| formula | symmetry | case | functional | result |
|---|---|---|---|---|
| lithium manganese iron oxide (Li3MnFe2O6) | C2/m | - | PBE+U | lattice constant a 12.81 Å; lattice constant b 3.019 Å; lattice constant c 6.024 Å; β of the conventional cell 103.9 ° |
| ordered Cd0.5Zn0.5S0.5Se0.5 | P3m1 | ε_[0001] = +1.2%, uniaxial | Stillinger-Weber (force field) | volume 24 Å³ per atom |
| magnesium tin hafnium oxide (Mg2SnHfO6) | R3 | - | LAK | computed smallest direct gap 4.505 eV |
| Li-Tl-Pb compound Li2TlPb | Fm-3m | same cell size and shape as Li2CdPb | GGA-PBE | longitudinal speed of sound in a polycrystal 2.753 km/s; transverse speed of sound in a polycrystal 1.385 km/s; elastic Debye temperature 169.9 K |